Calculated properties

| Formula | Symmetry | System | Method | Valence band maximum below the vacuum level [eV] |
|---|---|---|---|---|
| monoclinic arsenic selenide | P21/c, No. 14 | (010) slab | r2SCAN+D4 | 5.53 |